Simulation summary

## rhombohedral MnTiO3 (R-3c)
r²SCAN+U shifted to the HSE06 gap results
refractive index extrapolated to infinite wavelength: 2.34
optical dielectric constant: 5.46
real refractive index (589 nm): 2.46
Δn(λ → ∞): 0.034
birefringence Δn at 589 nm: 0.034
Abbe number (νd): 14
lab value: MnTiO3 (pyrophanite): refractive index = 2.48 (at 589 nm, anisotropic crystal); MnTiO3 (pyrophanite, R-3): size of the birefringence = 0.27 (at 589 nm)

## triclinic C10H23NOZn (P-1)
r²SCAN+rVV10 shifted to the HSE06 gap results
refractive index extrapolated to infinite wavelength: 1.60
optical dielectric constant: 2.55
real refractive index (589 nm): 1.61
Δn(λ → ∞): 0.017
birefringence Δn at 589 nm: 0.019
Abbe number (νd): 57

## triclinic AgTiPS5 (P-1)
r²SCAN+rVV10 shifted to the HSE06 gap results
refractive index extrapolated to infinite wavelength: 2.63
optical dielectric constant: 6.93
real refractive index (589 nm): 3.20
Δn(λ → ∞): 0.231
birefringence Δn at 589 nm: 0.748
direct absorption onset at α = 1 μm⁻¹: 1.84 eV

## K3Fe2O4 (Fdd2)
r²SCAN+U shifted to the HSE06 gap results
refractive index extrapolated to infinite wavelength: 1.85
optical dielectric constant: 3.43
real refractive index (589 nm): 1.92
Δn(λ → ∞): 0.015
birefringence Δn at 589 nm: 0.015
direct absorption onset at α = 1 μm⁻¹: 3.49 eV

## orthorhombic Ba2GaSbS5 (Pnma)
r²SCAN+rVV10 shifted to the HSE06 gap results
refractive index extrapolated to infinite wavelength: 2.41
optical dielectric constant: 5.82
real refractive index (589 nm): 2.57
Δn(λ → ∞): 0.082
birefringence Δn at 589 nm: 0.123
Abbe number (νd): 11

## orthorhombic CsPbCrF6 (Imma)
r²SCAN+U shifted to the HSE06 gap results
refractive index extrapolated to infinite wavelength: 1.60
optical dielectric constant: 2.55
real refractive index (589 nm): 1.61
Δn(λ → ∞): 0.031
birefringence Δn at 589 nm: 0.034
Abbe number (νd): 51

## orthorhombic Ca3GeS4 (Pmm2)
r²SCAN shifted to the HSE06 gap results
refractive index extrapolated to infinite wavelength: 2.60
optical dielectric constant: 6.78
real refractive index (589 nm): 2.82
Δn(λ → ∞): 0.259
birefringence Δn at 589 nm: 0.507
direct absorption onset at α = 1 μm⁻¹: 1.64 eV

## monoclinic Ag2SiTe3 (P21/c)
r²SCAN+rVV10 shifted to the HSE06 gap results
refractive index extrapolated to infinite wavelength: 3.12
optical dielectric constant: 9.74
real refractive index (589 nm): 3.78
Δn(λ → ∞): 0.076
birefringence Δn at 589 nm: 0.270
direct absorption onset at α = 1 μm⁻¹: 1.40 eV

## monoclinic Ac2CdCl8 (C2/m)
r²SCAN+rVV10 shifted to the HSE06 gap results
refractive index extrapolated to infinite wavelength: 1.83
optical dielectric constant: 3.36
real refractive index (589 nm): 1.86
Δn(λ → ∞): 0.082
birefringence Δn at 589 nm: 0.088
Abbe number (νd): 40

## monoclinic Rb3Sr2US6 (C2/m)
r²SCAN+rVV10 shifted to the HSE06 gap results
refractive index extrapolated to infinite wavelength: 2.03
optical dielectric constant: 4.12
real refractive index (589 nm): 2.11
Δn(λ → ∞): 0.047
birefringence Δn at 589 nm: 0.060
Abbe number (νd): 16

## orthorhombic C3H8CoN2O6 (P212121)
r²SCAN+U+rVV10 shifted to the HSE06 gap results
refractive index extrapolated to infinite wavelength: 1.56
optical dielectric constant: 2.44
real refractive index (589 nm): 1.58
Δn(λ → ∞): 0.029
birefringence Δn at 589 nm: 0.029
Abbe number (νd): 48

## orthorhombic SrLaAgS3 (Pnma)
r²SCAN shifted to the HSE06 gap results
refractive index extrapolated to infinite wavelength: 2.47
optical dielectric constant: 6.09
real refractive index (589 nm): 2.64
Δn(λ → ∞): 0.009
birefringence Δn at 589 nm: 0.008
direct absorption onset at α = 1 μm⁻¹: 2.77 eV

## FrK2Ag3As2 (R-3m)
r²SCAN+rVV10 shifted to the HSE06 gap results
refractive index extrapolated to infinite wavelength: 2.80
optical dielectric constant: 7.84
real refractive index (589 nm): 3.51
Δn(λ → ∞): 0.056
birefringence Δn at 589 nm: 0.263
direct absorption onset at α = 1 μm⁻¹: 1.56 eV

## monoclinic RbAgScCl6 (C2)
r²SCAN+rVV10 shifted to the HSE06 gap results
refractive index extrapolated to infinite wavelength: 1.85
optical dielectric constant: 3.43
real refractive index (589 nm): 1.98
Δn(λ → ∞): 0.261
birefringence Δn at 589 nm: 0.632
direct absorption onset at α = 1 μm⁻¹: 1.82 eV

## tetragonal Ca2PtN2 (I4/mmm)
r²SCAN shifted to the HSE06 gap results
refractive index extrapolated to infinite wavelength: 3.13
optical dielectric constant: 9.82
real refractive index (589 nm): 5.18
Δn(λ → ∞): 0.988
birefringence Δn at 589 nm: 3.573
direct absorption onset at α = 1 μm⁻¹: 1.36 eV

## monoclinic Ca3Si2O6(OH)2·2H2O (Cc)
r²SCAN shifted to the HSE06 gap results
refractive index extrapolated to infinite wavelength: 1.62
optical dielectric constant: 2.62
real refractive index (589 nm): 1.63
Δn(λ → ∞): 0.015
birefringence Δn at 589 nm: 0.015
Abbe number (νd): 70
lab value: refractive index = 1.62 (afwillite, at 589 nm)

## monoclinic ordered W0.5Mo0.5O3 (P21/c)
r²SCAN shifted to the HSE06 gap results
refractive index extrapolated to infinite wavelength: 2.87
optical dielectric constant: 8.26
real refractive index (589 nm): 3.53
Δn(λ → ∞): 0.042
birefringence Δn at 589 nm: 0.048
direct absorption onset at α = 1 μm⁻¹: 2.00 eV

## monoclinic Li2ZrSe3 (C2/m)
r²SCAN shifted to the HSE06 gap results
refractive index extrapolated to infinite wavelength: 2.79
optical dielectric constant: 7.79
real refractive index (589 nm): 3.32
Δn(λ → ∞): 0.186
birefringence Δn at 589 nm: 0.399
direct absorption onset at α = 1 μm⁻¹: 2.34 eV

## tetragonal Na2NpTiO6 (P4mm)
r²SCAN shifted to the HSE06 gap results
refractive index extrapolated to infinite wavelength: 2.09
optical dielectric constant: 4.36
real refractive index (589 nm): 2.16
Δn(λ → ∞): 0.002
birefringence Δn at 589 nm: 0.001
Abbe number (νd): 20

## orthorhombic CsLi2F3 (Cmcm)
r²SCAN shifted to the HSE06 gap results
refractive index extrapolated to infinite wavelength: 1.42
optical dielectric constant: 2.02
real refractive index (589 nm): 1.43
Δn(λ → ∞): 0.008
birefringence Δn at 589 nm: 0.008
Abbe number (νd): 90

## monoclinic Cs2UCl5F (Cm)
r²SCAN+U shifted to the HSE06 gap results
refractive index extrapolated to infinite wavelength: 1.64
optical dielectric constant: 2.69
real refractive index (589 nm): 1.66
Δn(λ → ∞): 0.018
birefringence Δn at 589 nm: 0.019
Abbe number (νd): 41

## Li3Co(BO3)2 (P-1)
r²SCAN+U shifted to the HSE06 gap results
refractive index extrapolated to infinite wavelength: 1.76
optical dielectric constant: 3.11
real refractive index (589 nm): 1.83
Δn(λ → ∞): 0.202
birefringence Δn at 589 nm: 0.246
Abbe number (νd): 13

## CsBS3O11 (P21/c)
r²SCAN shifted to the HSE06 gap results
refractive index extrapolated to infinite wavelength: 1.54
optical dielectric constant: 2.37
real refractive index (589 nm): 1.55
Δn(λ → ∞): 0.009
birefringence Δn at 589 nm: 0.009
Abbe number (νd): 82

## KMgNiCl6 (C2)
r²SCAN+U+rVV10 shifted to the HSE06 gap results
refractive index extrapolated to infinite wavelength: 2.02
optical dielectric constant: 4.09
real refractive index (589 nm): 1.28
Δn(λ → ∞): 0.536
birefringence Δn at 589 nm: 0.659
direct absorption onset at α = 1 μm⁻¹: 1.48 eV